In3Ga2AsP4 (Imm2) by HSEsol => calculated E_g 1.31 eV
tetragonal Ge₃Si (P4̄m2), ε = +3% along [001], all other strain components zero by PET-OMAD-S (machine-learned potential) => ΔE vs. the undeformed cell 6.506 meV/atom, applied uniaxial stress (σ > 0 for tension) 3.164 GPa